Task: estimate the PBEsol, with the gap widened to HSE06's result for AgMg2AlTe4 (I-42m).
Answer: high-frequency dielectric constant with the band gap corrected to the HSE06 value 6.0 and static dielectric constant with the band gap corrected to the HSE06 value 8.3

Task: estimate the PBEsol, with the gap widened to HSE06's result for monoclinic AgInMg2S4 (Cm, monoclinic).
Answer: high-frequency dielectric constant with the band gap corrected to the HSE06 value 4.9 and static dielectric constant with the band gap corrected to the HSE06 value 8.4

Task: estimate the PBEsol, with the gap widened to HSE06's result for trigonal As2O6Sr (P-31m, trigonal).
Answer: high-frequency dielectric constant with the band gap corrected to the HSE06 value 3.1 and static dielectric constant with the band gap corrected to the HSE06 value 9.8

Q: What does PBEsol, with the gap widened to HSE06's give for inverse spinel magnesium indium sulfide (Imma, orthorhombic) (carriers: holes)?
A: The high-frequency dielectric constant with the band gap corrected to the HSE06 value is 6.2 and the static dielectric constant with the band gap corrected to the HSE06 value is 13.0.

Task: estimate the PBEsol, with the gap widened to HSE06's result for trigonal LiMgNaS2 (P3m1, trigonal).
Answer: high-frequency dielectric constant with the band gap corrected to the HSE06 value 3.6 and static dielectric constant with the band gap corrected to the HSE06 value 8.1

Q: What does PBEsol, with the gap widened to HSE06's give for wurtzite beryllium oxide?
A: The high-frequency dielectric constant with the band gap corrected to the HSE06 value is 2.9 and the static dielectric constant with the band gap corrected to the HSE06 value is 7.0.

Task: estimate the PBEsol, with the gap widened to HSE06's result for orthorhombic K2O2Pd (Immm, orthorhombic).
Answer: high-frequency dielectric constant with the band gap corrected to the HSE06 value 3.6 and static dielectric constant with the band gap corrected to the HSE06 value 8.9

Task: estimate the PBEsol, with the gap widened to HSE06's result for hexagonal aluminum monosulfide (AlS) (P6_3/mmc, hexagonal).
Answer: high-frequency dielectric constant with the band gap corrected to the HSE06 value 5.4 and static dielectric constant with the band gap corrected to the HSE06 value 7.2

Q: What does PBEsol, with the gap widened to HSE06's give for hexagonal CaIn2P2 (P6_3/mmc, hexagonal)?
A: The high-frequency dielectric constant with the band gap corrected to the HSE06 value is 10.2 and the static dielectric constant with the band gap corrected to the HSE06 value is 18.4.

Q: What does PBEsol, with the gap widened to HSE06's give for trigonal ordered Ga0.5Al0.5N (P3m1, trigonal)?
A: The high-frequency dielectric constant with the band gap corrected to the HSE06 value is 4.6 and the static dielectric constant with the band gap corrected to the HSE06 value is 8.8.

Task: estimate the PBEsol, with the gap widened to HSE06's result for CsSH (I4/m).
Answer: high-frequency dielectric constant with the band gap corrected to the HSE06 value 3.3 and static dielectric constant with the band gap corrected to the HSE06 value 9.4

Q: What does PBEsol, with the gap widened to HSE06's give for tetragonal ordered AlSb0.5As0.5 (P-4m2, tetragonal)?
A: The high-frequency dielectric constant with the band gap corrected to the HSE06 value is 9.4 and the static dielectric constant with the band gap corrected to the HSE06 value is 11.1.